Calculated properties

At the r2SCAN level, Y8RhGa2 (C2/m) shows a magnetic moment of 0.00 μB per atom.
According to r2SCAN, Ti3FePd12 (P-6m2) has a magnetic moment of 0.00 μB per atom.
At the r2SCAN level, Co2NiSi2 (P4/mbm) shows a magnetic moment of 0.00 μB per atom.
At the r2SCAN level, TlCrTeO6 (No. 163) shows a magnetic moment of 0.00 μB per atom.
At the r2SCAN+U level, copper cobalt zirconium oxide (Cu3Co4ZrO12) (No. 204) shows a magnetic moment of 0.05 μB per atom.
At the r2SCAN level, NaCu(SO4)F (No. 15) shows a magnetic moment of 0.00 μB per atom.
According to r2SCAN, the V-Mn-Rh compound VMnRh6 (No. 123) has a magnetic moment of 0.00 μB per atom.
At the r2SCAN level, Ba2VSe3F2 (No. 62) shows a magnetic moment of 0.12 μB per atom.